Computed values

* diffusion of the pair of substitutional Sb and a vacancy on Si sites along the (114)[1-10] symmetric tilt grain boundary in C11b WSi2: r²SCAN (remark: not checked against measurements) segregation energy from the same defect in bulk WSi2 (negative if bound) -2.86 eV